r2SCAN+rVV10 predicts that RbCaPSe4 (space group No. 11) has an energy offset between the first and second valence bands of 0.04 eV.

DFT (r2SCAN) gives La2PtAl3 (space group No. 194) a per-atom electron population of the occupied La(5d) states of 2.4, a lanthanum 5d band centre (filled states only, Fermi level at zero) of -2.17 eV, a per-atom electron population of the occupied La(4f) states of 0.2, a lanthanum 4f band centre (filled states only, Fermi level at zero) of -1.42 eV, a per-atom electron population of the occupied Pt(5d) states of 8.9 and a platinum 5d band centre (filled states only, Fermi level at zero) of -3.67 eV.

DFT (r2SCAN) gives europium molybdate (Eu2Mo3O12) (space group No. 32) a VBM offset between the two spin channels of 0.16 eV and an opposite-spin conduction band edge above the CBM of 3.21 eV.

r2SCAN+U predicts that Pr2CoPtO6 (space group No. 14) has a max. spin moment in a sphere (excl. 4f moments) of 2.55 Bohr magnetons and a stabilization energy of the best altermagnetic state over the best competing magnetic state of -3.5 meV per magnetic atom.

r2SCAN with spin–orbit coupling predicts that C38H32O4Si4 (space group P-1) has a spin-splitting energy ΔE (VB) of 0.00 meV, a valence-band spin-splitting constant of 0.00 eV Å, a CB spin splitting of 0.00 meV and a spin-splitting coefficient α for conduction electrons of 0.00 eV Å.

DFT (r2SCAN) gives Mg5PtIn (space group P4/mmm) a DOS at EF with SOC of 0.33 per eV per atom.

r2SCAN+rVV10 gives CsGdS2 (space group No. 166) a bulk modulus B0 of 46 GPa.

hybrid DFT (HSE06) predicts that C22H26Br2CuN2O4 (space group No. 2) has a calculated smallest valence-to-conduction band separation at the same k-point of 3.21 eV.

DFT (r2SCAN) gives CaCo4Zn8 (space group No. 139) a shortest Co–Co distance of 2.44 Å, a Co–Zn nearest-neighbor distance of 2.49 Å and a Ca–Zn nearest-neighbor distance of 2.92 Å.

DFT (r2SCAN) predicts that WMo2 (space group C2/m) has a real part of the dielectric function at 633 nm of 3.3 and an imaginary part of the dielectric constant at a wavelength of 633 nm of 30.

DFT (r2SCAN) predicts that Sc3Zr3RhTe2 (space group No. 189) has a formation energy from the elements of -0.77 eV per atom.

r2SCAN+U gives AmMoO4 (space group No. 15) a Mo–O nearest-neighbor distance of 1.86 Å and an Am–O nearest-neighbor distance of 2.38 Å.

r2SCAN+rVV10 predicts that BaSnBi (space group No. 71) has a formation energy from the elements of -0.69 eV per atom.

DFT (r2SCAN) gives FeGa2Se2S2 (space group No. 5) a Ga–S nearest-neighbor distance of 2.30 Å, a Fe–S nearest-neighbor distance of 2.33 Å and a Ga–Se nearest-neighbor distance of 2.40 Å.

r2SCAN+rVV10 gives TbInSnCl6 (space group No. 149) (remark: 4f levels left out) a hull distance of 72 meV per atom, a D_calc of 3.51 g cm⁻³ and a formation energy per atom including spin-orbit coupling of -1.781 eV per atom.

hybrid DFT (HSE06) gives C32H28Ag2F2N2O4 (space group No. 2) a calculated bandgap of 3.63 eV.

r2SCAN shifted to the HSE06 gap predicts that LiSr3BiO6 (space group No. 15) has a principal index of refraction at λ = 589 nm with vibration direction 39° from c of 1.94, a refractive index for 589 nm light polarised at an angle of 43° to the a-axis of 1.94 and a n (E ∥ b, λ = 589 nm) of 1.95.

r2SCAN+rVV10 shifted to the HSE06 gap gives C4H6FKN2O6S (space group P-1) a refractive index for 589 nm light polarised at an angle of 38° to the a-axis of 1.53, a refractive index for 589 nm light polarised at an angle of 53° to the a-axis of 1.65 and a refractive index for 589 nm light polarised at an angle of 16° to the b-axis of 1.72.

DFT (r2SCAN) gives EuNi2Cu3 (space group No. 191) a magnitude of e²qQ/h at the Ni site of 11.3 MHz, a highest nuclear quadrupole resonance frequency of nickel of 5.66 MHz, a Cu-site Vzz of 4.78 ×10²¹ V/m², a (Vxx − Vyy)/Vzz at the Cu site of 0.69, a magnitude of e²qQ/h at the Cu site of 25.4 MHz and a highest nuclear quadrupole resonance frequency of copper of 13.7 MHz.

hybrid DFT (HSE06) gives Na2Mn2S3 (space group C2/c) a calculated smallest valence-to-conduction band separation at the same k-point of 3.47 eV.

r2SCAN+rVV10 gives ordered SnTe0.25S0.75 (space group No. 6) a hole effective mass along b of 0.22 mₑ, a hole band mass in a direction inclined at 2° to [100] of 0.56 mₑ and a hole mass 2° off the ab-plane normal of 11 mₑ.

r2SCAN+rVV10 gives AuGeSb (space group No. 5) a formation energy from the elements of -0.02 eV per atom.

r2SCAN+U gives Ca2CoWO6 (space group C2/m) a hole mass 21° off the ab-plane normal of 2.5 mₑ, a hole effective mass along b of 4.1 mₑ and a hole eff. mass (2° from [10−1]) of 21 mₑ.

DFT (r2SCAN) predicts that Rb2GaF5 (space group No. 123) has a Rb-site Vzz of 3.91 ×10²¹ V/m², a (Vxx − Vyy)/Vzz at the Rb site of 0.03, a magnitude of e²qQ/h at the Rb site of 12.6 MHz, a highest nuclear quadrupole resonance frequency of rubidium of 6.31 MHz, a Ga-site Vzz of 8.35 ×10²¹ V/m² and a (Vxx − Vyy)/Vzz at the Ga site of 0.00.